{"formula": "wurtzite ZnO with Li on 8.33% of the cation sites and B on 8.33% of the cation sites", "case": "stress-free, one quasi-random Zn40Li4B4O48 cell, single domain", "xc": "LDA", "remark": "not checked against measurements", "stiffness coefficient C11 [GPa]": 177, "stiffness coefficient C12 [GPa]": 101, "stiffness coefficient C13 [GPa]": 93, "stiffness coefficient C33 [GPa]": 204, "stiffness coefficient C44 [GPa]": 36}
{"formula": "a-SiBCN containing 8 at.% H (Si28B24N54C8H10 cell)", "case": "reaction Si-C + HF → Si-F + H-C of one molecule with one Si-C bond, at a representative 2.01 Å Si–C bond, with the attacked Si coordinated by 2 N and 2 C, and the leaving C by 4 Si at 91°, 115° and 117° to that bond", "xc": "r2SCAN on r2SCAN+rVV10 geometries", "remark": "the same calculation in r2SCAN+rVV10 missed its lab check on reaction energies; the glass is a bond-switching model; this glass's gap and easiest reactions may be those of defects; the molecule splits at another bond first", "product-state energy with the free molecule plus empty glass as the zero of energy (negative = more stable) [eV]": 0.45}
{"formula": "dissociation of adsorbed RuO(C6H6) into adsorbed Ru(C6H6) and O on Ru(10-11)", "xc": "RPBE//rev-vdW-DF2", "remark": "this method puts whole depositions too far uphill", "reaction energy for separately adsorbed reactants and products [eV]": -0.09}
{"formula": "GaF3 on α-cristobalite SiO2(101) with 4.9 single silanols per nm²", "case": "molecular adsorption, coverage 0.61 nm⁻²", "xc": "r2SCAN+rVV10", "substrate deformation energy E_def,sub [eV]": 0.32, "adsorbate strain energy (distortion/interaction analysis) [eV]": 0.36, "interaction energy between the distorted adsorbate and distorted surface [eV]": -2.41, "E_ads,nl (nonlocal dispersion part of the adsorption energy) [eV]": -0.16, "change in zero-point energy upon adsorption [eV]": 0.03, "highest-frequency harmonic mode of the adsorbate [cm-1]": 721}